First-principles data

α-cristobalite SiO2 (101) with silanol number α_OH = 4.9 nm⁻² (single silanols), surface O atom (bonded to H and Si, and to Hf of the adsorbate; level with the adsorbate-free surface's top heavy atom) beside the adsorbed product of the step O-HfCl3* + tBuOH → O-HfCl2(OtBu)* + HCl (earlier: HfCl4 binds at O-H and loses Cl as HCl), surface coverage 0.61 nm⁻² / PBEsol ΔSCF on r2SCAN+rVV10 geometries (remark: its lab check passed, but had no case like this; the product may have lower forms) / O 1s XPS binding energy referred to the vacuum level of the surface before adsorption and calibrated to a single measured peak: 539.23 eV / O 1s chemical shift referenced to the substrate's own O 1s line: 1.29 eV